Calculated properties

When Mg$_{2}$ZnO$_{3}$ (#71) (temperature: 300) is calculated with Boltzmann equation in r2SCAN, the r2SCAN BTE mode-averaged phonon linewidth normalized by frequency at room temperature is 1.89 % and the r2SCAN BTE coherent share of κ$_{lat}$ at room temperature is 3.13 %.
We ran DFT-r2SCAN on a (010)-oriented surface of CuAuS (#63) and found that its surface energy is 0.25 J/m^2.